Computed values

Calculations on the lithium hexafluoroferrate(14-50) surface (R-3, No. 148) with DFT (r2SCAN) yield a surface energy per unit area of 0.45 J/m^2.

Calculations on the Y2Ge5(114) surface (Pmmn, No. 59) with DFT (r2SCAN) yield a surface energy per unit area of 0.91 J/m^2.

Calculations on the SnRbTe3(011) surface (P-1, No. 2) with r2SCAN+rVV10 (remark: perhaps lowered by a distortion) yield a surface energy per unit area of 0.31 J/m^2.

Calculations on the (001) surface of coesite (SiO2) (C2/c) with r2SCAN+rVV10 (remark: may be polar) yield a surface energy per unit area of 2.34 J/m^2. Experiment gives SiO2 (amorphous) a mean surface energy of 0.259 J/m² (296 K, surface enthalpy, dried precipitated silica gel, heat of solution calorimetry).

With DFT (r2SCAN), we obtain for the GeSiTe3(10-12) surface (P-31m, No. 162) a surface energy per unit area of 0.13 J/m^2.

Calculations on the ordered GdI0.5Cl2.5(102) surface (Pm, No. 6) with DFT (r2SCAN) yield a surface energy per unit area of 0.06 J/m^2.

Calculations on the Fe4ZrY(100) surface (F-43m, No. 216) with DFT (r2SCAN) yield a surface energy per unit area of 2.07 J/m^2.

Calculations on the MgSb4Se7(10-14) surface (P-3m1, No. 164) with DFT (r2SCAN) yield a surface energy per unit area of 0.28 J/m^2.

With r2SCAN+rVV10, we obtain for the (101) surface of Na2LiBe2F7 (P-421m) a surface energy per unit area of 0.49 J/m^2.

Calculations on the BeLa2O4(210) surface (Pnma, No. 62) with DFT (r2SCAN) yield a surface energy per unit area of 0.67 J/m^2.

Calculations on the (001) surface of HgZn3Te4 (I-42m) with DFT (r2SCAN) yield a surface energy per unit area of 0.39 J/m^2.

Calculations on the SrSb4O11(11-20) surface (P6_322, No. 182) with DFT (r2SCAN) yield a surface energy per unit area of 1.34 J/m^2.

With DFT (r2SCAN), we obtain for the AgMg4Ba(001) surface (Pmma, No. 51) a surface energy per unit area of 0.53 J/m^2.

With DFT (r2SCAN), we obtain for the Pd2Na3O4(110) surface (Cmcm, No. 63) a surface energy per unit area of 0.47 J/m^2.

With r2SCAN+rVV10, we obtain for the GaZnAgTe3(001) surface (P-4, No. 81) a surface energy per unit area of 0.43 J/m^2.

With DFT (r2SCAN), we obtain for the NbTl3Se4(221) surface (I-43m, No. 217) (remark: perhaps lowered by a distortion) a surface energy per unit area of 0.23 J/m^2.